Computed values

Compound	Space group	Method	Formation energy from the elements [eV per atom]	experimental value
InSb	R-3m, #166	r²SCAN+rVV10	-0.10	InSb (cubic, F-43m): formation enthalpy = -30.5 kJ/mol, or -0.158 eV/atom (298 K)